First-principles data

Al-site-doped AlP (F-43m) with 3.8×10²⁰ Si atoms per cm³ (1.56% of that sublattice), regularly spaced neutral dopants, constrained to the pristine r2SCAN cell, no SO coupling | LAK on r2SCAN geometries (remark: not checked against measurements) | relative band velocity at E$_F$ (doped/undoped, with the dopant-array band-folding correction): 0.96 | spectral weight retained by the unfolded band at E$_F$: 92 % | Si contribution to the band at the Fermi level: 4.7 % | host band weight on the substitution site before doping (at the Fermi surface): 0.9 %
SiN:H (Si-rich, amorphous, H content 13 at.%, model Si$_{52}$N$_{56}$H$_{16}$), reaction Si-Si + H2 → Si-H + H-Si of one molecule with one Si-Si bond, for cleavage of one typical 2.37 Å bond between the Si under attack (bound to 1 H, 2 N, 1 Si) and the departing Si (bound to 2 N, 2 Si, at 105°, 115° and 124° to that bond) | r2SCAN on r2SCAN+rVV10 geometries (remark: barely checked against measurements; the glass is a bond-switching model; other bonds change too; probably about 0.2 eV too low, to judge by coupled cluster on molecules; the highest of 2 saddles; a higher saddle may lie on the way) | TS energy (relative to the isolated molecule and bare glass): 2.37 eV | activation energy E$_a$ from the lowest-energy pre-reaction state at the bond: 0.59 eV
the reaction NiCl2* + H* → NiCl* + HCl* on Ni/Si-terminated NiSi(111) precovered with 2.6 H per nm², 1.16 nm² cell | r2SCAN+rVV10//rev-vdW-DF2 (remark: this method puts whole depositions too far uphill; the layer rearranges into a higher form than its reference, and a lower one may exist; it may split as it lands) | surface reaction energy ΔE, each adsorbate in its own cell: 1.19 eV
glassy GeSe$_2$, reaction Ge-Se + HBr → Ge-Br + H-Se of one molecule with one Ge-Se bond, for one representative 2.65 Å Ge–Se bond, attacked Ge coordinated by 3 Se, leaving Se by 3 Ge, at 97° and 105° to the breaking bond | r2SCAN on r2SCAN+rVV10 geometries (remark: not checked against measurements; a learned potential made the glass) | initial-state energy (molecule next to the bond) referenced to the free gas and the bare glass: 0.38 eV
(0001) face of beta-Si$_3$N$_4$ bearing 6.0 NH$_2$ and 6.0 NH species per square nanometre, surface N atom (bonded to 2 H and Si, and to Hf of the adsorbate; donating an H bond to N; 0.1 Å below the adsorbate-free surface's top heavy atom; one of 3 alike) beside the adsorbed product of the step Hf-N-H* + Si2Cl6 → Hf-N-Si(SiCl3)Cl2* + HCl (earlier: HfCl4 binds at N-H and loses Cl as HCl, then NH3 replaces the grafted group's Cl with NH2, releasing HCl (three times); SiCl3 = trichlorosilyl), areal coverage of 0.67 per square nanometer | PBEsol ΔSCF on r2SCAN+rVV10 geometries (remark: its lab check passed, but had no case like this; the product may have lower forms) | N 1s core-level binding energy (CLBE, from the surface's pre-adsorption vacuum level, aligned to one measured peak): 402.41 eV | N 1s CLS relative to the substrate component: 1.86 eV
Sb-site-doped InSb (F-43m) with 2.3×10²⁰ Te atoms per cm³ (1.56% of that sublattice), periodic impurity array (q = 0), undoped r2SCAN+rVV10 latt. params., w/o SOC | LAK on r2SCAN geometries (remark: not checked against measurements) | host-core-aligned shift of the valence band maximum (VBM) with doping: -0.027 eV | remaining spectral weight at the top of the valence band: 99 % | tellurium character of the valence band edge: 0.6 % | conduction-band shift ΔE$_c$ relative to the undoped crystal, aligned at the host cores: -0.039 eV | band-unfolding weight of the CBM state: 99 % | projection of the CBM state onto Te: 0.8 %
CH$_3$OH(a) → CH$_3$O(a) + H(a) on Ru(10$\bar{1}$5) precovered with 0.6 p-cymene/nm², 1.69 nm² cell, cymene: p-cymene | harmonic transition-state theory on RPBE//rev-vdW-DF2 (remark: the search may have missed a lower arrangement of the layer; any barrier to entering the layer is left out) | log10 γ (reaction probability per gas-phase collision with the surface, no blocking by the layer, 300 °C): -6.0
monoclinic HfO2 (P21/c), Nb on Hf's site next to Zr on Hf's site, charge -1, spin 1, about C1 symmetry, nucleus: O with 3 Hf at 2.12 to 2.23 Å and 1 Nb at 2.22 Å, 2.22 Å from the atom with the most spin | DD-PBE0 on HSE06 geometries | isotropic hyperfine interaction with the oxygen-17 nucleus: 0.43 MHz | anisotropic ¹⁷O hyperfine coupling constant b (A∥ = a + 2b): -2.17 MHz | ¹⁷O quadrupole coupling constant: -0.81 MHz | net spin within the atom's Voronoi cell: 0.059 electrons
amorphous Ga-Zn oxide (Ga:Zn = 5:1), Ga atom (bonded to 4 O; 2.15 Å from the defect) at an O vacancy (charge 0; the missing O was bonded to 3 Ga; nearest metals Ga at 1.5 Å, Ga at 1.6 Å, Ga at 2.1 Å, Ga at 3.6 Å and Ga at 3.7 Å) | LAK on r2SCAN geometries (remark: such values missed their lab check; a learned potential made the glass) | C_Q(⁷¹Ga): 39.3 MHz
the reaction HCHO* → CH2* + O* on Mo(110) precovered with 2.3 (Cp) per nm², 1.75 nm² cell | r2SCAN+rVV10//rev-vdW-DF2 (remark: not checked against measurements) | surface reaction energy ΔE, each adsorbate in its own cell: -1.74 eV
gaseous Mo(NtBu)2, name: bis(tert-butylimido)molybdenum | B2GP-PLYP-D3(BJ)//ωB97X-D3(BJ) (remark: not checked against measurements; a ground state's spin is unsure; spin-contaminated; this method's vertical and adiabatic electronic energies are in an impossible order, so at least one is poor) | ionization energy (adiabatic): 6.45 eV
trimolybdenum silicide (Pm$\bar{3}$n, no. 223), substitutional Bi on the Si site | RPBE on r2SCAN geometries (remark: not checked against measurements) | heat of solution of bismuth (references: bulk Bi and bulk Si): 3.77 eV